compound	space group	case	experimental value	theory	remark	result
Li5Ti2V3O10	P-1	-	-	r2SCAN+U	-	energy of formation -2.66 eV/atom
titanium aluminum carbide (Ti5Al2C3)	R-3m	-	-	r²SCAN	-	net moment 0.00 μB/atom
silver cobalt fluoride (AgCoF6)	P-1	-	-	B3LYP	the magnetic order is undecided	net moment 0.00 μB/atom
MnCr2Se2S2	F-43m	-	MnCr2Se2S2 (spinel, Fd-3m): saturation moment per atom 0.369 μB (1.5 K, extrapolated to zero field, magnetization)	r²SCAN	-	net moment 0.86 μB/atom
MoCr3 intermetallic	Cmcm	(021) face	-	r²SCAN	-	surface energy 2.67 J/m2
rubidium silver hafnium selenide (RbAgHfSe3)	Cmcm	-	-	r²SCAN	-	energy of formation -1.20 eV/atom
Ta2Be3Zn intermetallic	P63/mmc	(10-13) face	-	r2SCAN+rVV10	-	surface energy 2.98 J/m2
scandium copper silicide (Sc3Cu4Si4)	Immm	-	-	PBEsol	-	volume 14.6 Å³/atom
W3Al intermetallic	Pm-3n	-	-	the Boltzmann equation for a metal (r2SCAN, scaled by Ziman's formula, with PBEsol's spin-orbit correction)	-	phonon-limited resistivity at 77 K by Ziman's formula in r2SCAN, with any correction for spin-orbit coupling 3.56 μΩ cm
LiCl (lithium chloride)	P63mc	-	-	Kwant, on bands from HSE06 with spin-orbit coupling	or more	tunnelling resistance at zero bias 5 log₁₀ of Ω cm²
Ti2Ta2In intermetallic	I4/mmm	-	-	r2SCAN, for the best-conducting or the mean polarisation	above a zero of ε1 at 0.99 eV that is too damped to count	energy of the lowest plasmon for the best-conducting or the mean polarisation 18.79 eV
strontium zinc nitride (SrZn2N2)	P-3m1	-	-	derived from AMSET without the carriers' screening of phonons (r2SCAN's bands fitted to HSE06's, with spin-orbit coupling), and from the phonons' Boltzmann equation (r2SCAN)	-	peak figure of merit with electrons at 900 K for the lattice scaled from 300 K 0.119
magnesium zinc oxide (MgZn4O5)	Cm	temperature: 300	-	Boltzmann equation in the hybrid HSE06	-	mean lattice thermal conductivity at 300 K by the Boltzmann equation in HSE06 28.41 W/(m K); lattice thermal conductivity in its worst direction at 300 K by the Boltzmann equation in HSE06 25.31 W/(m K); ratio of the best direction's lattice thermal conductivity to the worst's at 300 K by the Boltzmann equation in HSE06 1.28; mean width of the phonons, as a share of their frequency, at 300 K by the Boltzmann equation in HSE06 0.95 %; share of the lattice thermal conductivity that is tunnelling between modes at 300 K by the Boltzmann equation in HSE06 1.34 %
lithium niobium oxide (Li5NbO5)	C2/m	-	-	r2SCANh	-	volume 9.6 Å³/atom
plagionite (Pb5Sb8S17)	-	(112) face	-	r2SCAN+rVV10	-	ionization energy 5.08 eV
LaTeCl	P4/nmm	-	-	r2SCAN's bands fitted to HSE06's (with spin-orbit coupling)	-	band gap of the bands used, in HSE06 with spin-orbit coupling 0.72 eV
ScRe2 intermetallic	Fd-3m	-	-	r²SCAN	-	shear modulus 74 GPa; Young's modulus 201 GPa
alpha-copper(II) orthovanadate	P-1	-	-	r2SCAN+U	-	energy of formation -1.64 eV/atom
Pd2BiPo	P-6m2	-	-	r²SCAN	-	root-mean-square Fermi velocity 8.18 10⁵ m/s; plasma frequency along a 5.97 eV; plasma frequency along b 5.97 eV; plasma frequency along c 5.35 eV
scheelite-type potassium tetraoxotechnetate(VII)	I41/a	-	formation enthalpy -1035.1 kJ/mol (298 K)	r²SCAN	-	energy of formation -1.85 eV/atom
Ca2In2SeS4	P-3m1	-	-	r2SCAN+rVV10	-	lattice thermal conductivity in its best direction at 300 K by the Boltzmann equation in r2SCAN 9.85 W/(m K)
copper mercury aluminum telluride (CuHg2AlTe4)	Pmn21	(100) face	-	r2SCAN+rVV10	-	surface energy 0.34 J/m2
Mg2GaSbN4	Pc	-	-	at 0 K, r2SCAN+rVV10	-	largest clamped Pockels coefficient r 1.39 pm/V; largest clamped n³r 16.4 pm/V; clamped n³r over the permittivity along the field in the best direction 1.69 pm/V
GaSb2Te	P4/mmm	(111) face	-	r2SCAN+rVV10	-	surface energy 0.45 J/m2
α-potassium holmium tungstate	-	-	-	HSE06	-	energy of formation -2.58 eV/atom
Ba2In2Bi3 intermetallic	C2/m	-	-	r²SCAN	-	net moment 0.00 μB/atom
Ca2HgTl intermetallic	Fm-3m	-	-	r²SCAN	-	density 7.31 g/cm³; energy above competing phases -1 meV/atom; cohesive energy 2.25 eV/atom; states at Fermi level 0.52 per eV per atom
copper mercury indium selenide (CuHg2InSe4)	Cm	-	-	r²SCAN	-	free path beyond which half of the heat is carried at 300 K by the Boltzmann equation in r2SCAN 6.3 nm; share of the heat-carrying phonons' scattering that is by four-phonon collisions at 300 K by the Boltzmann equation in r2SCAN 33.9 %
YCr(BO3)2	R-3	-	-	r2SCAN+U	-	shear modulus 78 GPa; Young's modulus 205 GPa
PtSeO4	P42/m	-	-	HSE06	-	lattice thermal conductivity in its best direction at 300 K by the Boltzmann equation in HSE06 16.71 W/(m K)
Li2Ba3Pb5 intermetallic	Immm	-	-	r2SCAN, with independent particles	-	film's extinction coefficient k at 365 nm 2.75; film's refractive index n at 365 nm 1.90
Ta5Mo4Fe intermetallic	R-3m	-	-	r²SCAN	-	net moment 0.00 μB/atom